Computed values

Task: estimate the r²SCAN ΔSCF result for a Zn atom (neighbours O at 1.92, 1.96, 2.04 and 2.21 Å; nearest metal Zn at 2.87 Å; 3.07 Å from the defect) at an O vacancy (charge +2; the missing O was bonded to 2 In and 2 Zn; nearest metals Zn at 2.3 Å, Zn at 3.1 Å, In at 3.1 Å and In at 3.2 Å) in amorphous InGaZnO4 of low density (5.24 g/cm³) (remark: not checked against measurements; a learned potential made the glass; without the cell's charged background, about 0.2 eV higher per unit of positive charge).
Answer: Zn 2p core-level binding energy shift relative to the Zn average in the defect-free film 0.03 eV